First-principles data

Calculations on tetragonal Au3BaSi in No. 107 with optB88-vdW yield a density of states within about 0.4 eV of the Fermi level of 0.414 states/eV per atom.
Calculations on a neutral Ti vacancy (next to 2 Al and 10 Ti) in Ti7Al in Fm-3m (32-atom cell) with AM05 yield a density of states within about 0.4 eV of the Fermi level of 1.514 states/eV per atom.
With r2SCAN, we obtain for a neutral Al vacancy (Vac_Al) in tetragonal Al2VNb in No. 123 (32-atom host supercell) a density of states within about 0.4 eV of the Fermi level of 0.663 states/eV per atom.
With rVV10, we obtain for TaMoS3Se in R3m (remark: doubtful: the cells may differ in a second way, such as a distortion that only some of them made, so their differences needn't come from the stated change) a density of states within about 0.4 eV of the Fermi level of 0.396 states/eV per atom.